First-principles data

1. Al4 B3 Sb7 (space group Imm2): TASK directionally averaged hole effective mass (harmonic mean) 0.157 m_0
2. Mo2 Se2 Te4 W1 (space group P3m1): r2SCAN+rVV10 lattice constant a 3.456 Å, c lattice constant 21.50 Å, ρ 7.798 g/cc, mean distance to the closest neighbouring atom 2.661 Å
3. In1 Sc3 Zn2 (space group P4/mmm): r2SCAN mean atomic volume 19.8 A^3/atom
4. SnPtS4 (space group C2/m): vdW-DF2 formation energy per atom -0.52 eV per atom
5. Sr2Au10AlGa (space group P-4m2), -2% uniaxial strain along [001]: r2SCAN average strain perpendicular to the loading direction 0.688 %
6. Ge4 Pd2 Pt1 (space group R-3m): HSE06 mean atomic volume 17.4 A^3/atom
7. FeSb2O6 (space group P42/mnm): HSE06 calculated E$_{gap}$ 0.00 eV
8. Pt2 S6 V1 (space group R-3), spin-unpolarized: rVV10 mean atomic volume 19.0 A^3/atom
9. Cr1 Mo1 N4 V2 (space group P-3m1), P-3m1 configuration, 9% heteroatomic pairs: PBEsol mean atomic volume 8.6 A^3/atom
10. MoRu (space group R-3m): r2SCAN mean atomic volume 14.6 A^3/atom
11. Fe6 N2 Si3 (space group R-3m), pressurized to 6 GPa: LDA calculated E$_{gap}$ 0.00 eV
12. Li9NTe3 (space group Pm-3m): WC CBM effective mass 0.31 m_0